r2SCAN+rVV10 predicts that a Wulff-shaped particle of α-PbO2-type (Pbcn) TiO2 (with water at a chemical potential of -1.0 eV from a free molecule's energy at 0 K, from bulk and surface energies alone) (remark: this method missed its lab check; probably wrong, as the bulk phases come out in the wrong order) has an equivalent sphere diameter above which it is more stable than the rutile (P42/mnm) phase (at that phase's density) of 8.9 nm.